Calculated properties

Crystal, Symmetry, System, Theory, Remark, Result
SiO2, P3121, "α-quartz structure, in tension along [2-1-13], other stresses relaxed", DFT (r2SCAN), "the indices depend on the axes' setting, which may be turned 180° about c from the usual one", volume change (at 17.5% tensile strain) 8.7 %; volume change (at 20% tensile strain) 9.1 %; volume change (at 22.5% tensile strain) 9.6 %; volume change (at 25% tensile strain) 10.0 %; volume change (at 27.5% tensile strain) 10.4 %; volume change (at 30% tensile strain) 10.4 %
MoSi2, I4/mmm, "C11b structure, in shear on (011) along [100], other stresses relaxed", DFT (r2SCAN), past the first instability in r2SCAN, volume change (at 17.5% shear strain) 3.2 %; volume change (at 19.2% shear strain) 3.9 %; volume change (at 21% shear strain) 5.0 %